Computed values

## Σ7 twist (111) grain boundary in Cu, second form, with its roomy atom taken out and its tight atom taken out
PET-MAD (a learned potential) results
segregation energy per defect: 0.0545 eV
boundary energy: 1.68 J/m²
excess volume: 0.789 Å

## the insertion of P(NH2) into H3Si-OH
CCSD(T) (PySCF, jul-cc-pV(D+d)Z) results
binding energy of the complex: -3.07 kJ/mol
insertion barrier: 2.61 kJ/mol
reaction energy: -126.68 kJ/mol

## (101̄1) GB in Ru with Cl substituting for Ru at the site of small Voronoi volume
LDA (CP2K, on a learned potential's structure) results
specific resistance: 0.6866 fΩ m²

## oxygen on Sc(0001) at -4% strain
BEEF-vdW (VASP) results
O adsorption energy at 1/4 ML: -5.99 eV
O adsorption energy from 1/4 to 1/2 ML: -5.99 eV
O adsorption energy from 1/2 to 1 ML: -6.14 eV
change in work function at 1/4 ML: 0.23 eV
upright O vibration at 1/4 ML: 330 cm⁻¹

## O₂ on 1/2 ML O/Ir(111)
the mean of r2SCAN and BEEF-vdW results
remark: may be unconverged
work function before O2 arrives: 6.22 eV

## O/W(110) after exposure to 1000 L of O₂ at 250 K
kinetic Monte Carlo on r2SCAN (VASP) results
oxygen coverage: 0.99 ML

## oxygen on a monolayer of Pt on Au on Pt(111) at +3.3% strain
PET-MAD (a learned potential) results
O adsorption energy at 1/4 ML: -2.44 eV
O adsorption energy from 1/4 to 1/2 ML: -1.62 eV
O adsorption energy from 1/2 to 1 ML: -0.405 eV
upright O vibration at 1/4 ML: 389 cm⁻¹

## As for Ge in the film (site 2, with 4 Ti, 1 Ge and 1 Si as neighbours) at a contact of amorphous Ti0.62(Si,Ge)0.38 on Si0.5Ge0.5, sample 2
r2SCAN results
volume added by the dopant: -0.587 Å³
energy left once the dopant is taken out: 0.0013 eV
volume change left once the dopant is taken out, in size: 0.45 Å³

## O adlayer on a monolayer Co film on Rh(111) under an imposed strain of -3%
r2SCAN (VASP, four layers) results
O adsorption energy at 1/4 ML: -3.00 eV
O adsorption energy from 1/4 to 1/2 ML: -2.43 eV
O adsorption energy from 1/2 to 1 ML: -1.80 eV

## S migration along the Si¹⁺–O–Si⁴⁺ path at the Si(110)/SiO₂ interface (model C, crossing 10, ∠Si–O–Si = 135°)
HSE06 (CP2K, on a learned potential's structure) results
formation energy relative to the atom in crystalline Si: 0.789 eV
migration barrier: 0.875 eV

## elimination of CF₂ from (H₃SiO)₃Si-CF₃
MP2 (PySCF) results
barrier: 1.500 eV
reaction energy: 0.715 eV

## Na jump via O-Si⁴⁺-O (Si(001)/SiO₂ interface, model B, around site 15, ∠Si-O-Si 143°/135°, ε = -1.5%, q = +1)
PET-MAD (a learned potential) results
energy change in the hop: -1.03 eV
migration barrier: 0.0953 eV

## O hopping along O-Si⁴⁺-CH2(for O) in amorphous SiO2, model E (around 31: Si-O-Si 120° and 120°)
PET-MAD (a learned potential) results
formation energy relative to the atom in crystalline Si: 4.27 eV
migration barrier: 1.93 eV

## S-decorated Cu Σ5(310) grain boundary (one S in void 1, one substituting for Cu at the compressed site)
PET-MAD (a learned potential) results
segregation energy per defect: -0.879 eV
boundary energy: -0.45 J/m²
excess volume: 1.86 Å

## oxygen on a monolayer of Zn on Os on Re(0001) at +4.3% strain
PET-MAD (a learned potential) results
O adsorption energy at 1/4 ML: -3.72 eV
O adsorption energy from 1/4 to 1/2 ML: -3.48 eV
O adsorption energy from 1/2 to 1 ML: -1.59 eV
upright O vibration at 1/4 ML: 344 cm⁻¹

## Sb_Si in the film at the a-Ti₀.₅₀Si₀.₅₀/Si interface (sample 3, site 4, neighbors: 7 Ti, 3 Si)
r2SCAN (VASP, unrelaxed) results
segregation energy from the bulk: 0.607 eV
shift of the electron barrier: -0.0124 eV

## Σ13(510) grain boundary in Mo with C at interstitial sites 2 and 3
PET-MAD (a learned potential) results
segregation energy per defect: -0.823 eV
boundary energy: 0.641 J/m²
excess volume: 0.607 Å

## Sn_Si in the film at the a-Ti₀.₅₀Si₀.₅₀/Si interface (sample 14, site 3, neighbors: 7 Ti, 3 Si)
PET-MAD (a learned potential, unrelaxed) results
segregation energy from the bulk: 0.797 eV

## atom of boron moving across linkage 21 (Si²⁺-O-Si⁴⁺, bond angle of 150 degrees) at the -1.2%-strained model B interface between Si(001) and SiO₂
HSE06 results
formation energy relative to the atom in crystalline Si: 3.31 eV
energy change in the hop: 0.226 eV
migration barrier: 0.646 eV

## selenium impurity in a cavity of the amorphous Ti₀.₃₃Si₀.₆₇ overlayer at its contact with the silicon substrate (site 2, neighbouring 2 Ti and 6 Si, sample 3)
PET-MAD (a learned potential, unrelaxed) results
segregation energy from the bulk: 0.0218 eV

## O adlayer on a monolayer Ni film on Cu(111) under an imposed strain of -2%
HSE06 (our DFT code) results
O adsorption energy at 1/4 ML: -2.20 eV
change in work function at 1/4 ML: 0.83 eV

## O adlayer on a monolayer Co film on Re(0001) under an imposed strain of -3%
r2SCAN (VASP, four layers) results
remark: may be unconverged
change in work function at 1/4 ML: 0.65 eV

## oxygen on a monolayer of Mo on Ru on Mo(110) at -4.5% strain
PET-MAD (a learned potential) results
O adsorption energy at 1/4 ML: -5.57 eV
O adsorption energy from 1/4 to 1/2 ML: -4.58 eV
O adsorption energy from 1/2 to 1 ML: -4.01 eV
upright O vibration at 1/4 ML: 510 cm⁻¹

## insertion InCl + H₃C–SiH₃ → H₃C–InCl–SiH₃
OrbMol (a learned potential, on PBE0 structures) results
insertion barrier: 253.64 kJ/mol
reaction energy: 55.22 kJ/mol
singlet-triplet gap of the attacker: 149.00 kJ/mol

## Ga_Si at the a-Zr₀.₅₀Si₀.₅₀/Si contact (plane 2, site 1, 4 Si neighbours, sample 1)
a tunnelling model on r2SCAN (VASP, relaxed) results
log10 of the contact resistivity in Ω cm²: -9.09

## In_Si at the a-Ti₀.₅₀Si₀.₅₀/Si interface (wide sample 1, layer 1, site 1, nearest neighbors: 2 Ti, 3 Si)
PET-MAD (a learned potential, unrelaxed) results
segregation energy from the bulk: -0.059 eV

## Ga hopping along Si⁰-Si²⁺-O at a Si(110)/SiO2 interface, model E (entry 32: Si-Si 2.33 Å, Si-O-Si 138°)
HSE06 results
formation energy relative to the atom in crystalline Si: 3.18 eV
energy change in the hop: -0.745 eV
migration barrier: 0.581 eV

## C in a void on the film side of the a-Ti₀.₅₀Si₀.₅₀/Si interface (wide sample 8, site 1, coordinated by 1 Ti and 1 Si)
r2SCAN (VASP, relaxed) results
segregation energy from the bulk: -0.651 eV
shift of the electron barrier: 0.00224 eV
volume added by the dopant: 4.06 Å³

## Σ3(111) boundary in iridium containing an interstitial carbon impurity at site 1
r2SCAN results
segregation energy per defect: -0.484 eV
boundary energy: -1.04 J/m²
excess volume: 0.923 Å
specific resistance: 0.4975 fΩ m²

## a Σ11(113) grain boundary in Cu with C in hole 1 and C for its roomy atom, in a 4-fold cell
PET-MAD (a learned potential) results
segregation energy per defect: -0.781 eV
boundary energy: -0.248 J/m²
excess volume: 0.420 Å

## B_Si in the film at the a-Ti₀.₅₀Si₀.₅₀/Si interface (sample 1, site 5, neighbors: 5 Ti, 3 Si)
r2SCAN results
volume added by the dopant: -6.78 Å³
energy left once the dopant is taken out: 0.00073 eV
volume change left once the dopant is taken out, in size: 0.13 Å³

## oxygen adsorbed on a single atomic layer of aluminum on cadmium (0001)
PET-MAD (a learned potential) results
O adsorption energy at 1/4 ML: -5.37 eV
O adsorption energy from 1/4 to 1/2 ML: -5.87 eV
O adsorption energy from 1/2 to 1 ML: -6.29 eV
upright O vibration at 1/4 ML: 346 cm⁻¹